Calculated properties

compound; space group; system; method; remark; result
one hydrogen atom introduced into the amorphous Ru37Ta37N26 structure; -; in one cell, at the highest saddle of the easiest endless path, with nearby atoms Ru 1.68, Ru 1.71, Ta 1.92 Å away; DFT-r2SCAN; a learned potential made the glass; "QTAIM charge on H -0.33 e; H partial volume (approx.) 3.8 Å^3; max. displacement u_max of the host atoms (reached by Ta) 0.15 Å"
substitutional hydrogen on an oxygen site, H_O, in amorphous indium silicon zinc oxide (In:Si:Zn = 3:1:2); -; charge state 0, H bonded to Zn (1.72 Å) and In (2.22 Å), closest O 2.55 Å away from H; DFT-r2SCAN; a learned potential made the glass; Bader charge of the hydrogen atom -0.44 e
substitutional H on an O site in amorphous indium tin oxide (In/Sn = 1/1); -; total charge 0, r(H–Sn) = 1.85 Å, r(H–In) = 2.01 and 2.42 Å, r_min(H···O) = 2.55 Å; DFT-r2SCAN; a learned potential made the glass; Bader charge of the hydrogen atom -0.47 e
substitutional H on an O site in amorphous indium titanium oxide (In/Ti = 5/1); -; H bound to a pair of In atoms at distances of 1.86 and 1.89 Å, q = 0, no O closer to H than the one at 2.52 Å; DFT-r2SCAN; a learned potential made the glass; Bader charge of the hydrogen atom -0.44 e
cobalt monosilicide; P213; H_i migration, H surrounded by 1 Co and 2 Si at the rate-determining saddle point for three-dimensional diffusion; DFT-r2SCAN; -; "net Bader charge of hydrogen -0.57 e; V_Bader(H) 3.5 Å^3"
a-In-W-Zn-O (In:W:Zn = 3:1:2) containing an H_i defect; -; H bound to a pair of Zn atoms at distances of 1.72 and 1.79 Å, q = 0, no O closer to H than the one at 2.35 Å; DFT-r2SCAN; a learned potential made the glass; Bader charge of the hydrogen atom -0.15 e
one hydrogen atom introduced into the amorphous W4N structure; -; in one simulation cell, at the energetically most favorable site, 1.87, 1.87 and 1.94 Å from neighboring W atoms; DFT-r2SCAN; a learned potential made the glass; "QTAIM charge on H -0.46 e; H partial volume (approx.) 1.7 Å^3; max. displacement u_max of the host atoms (reached by W) 0.19 Å"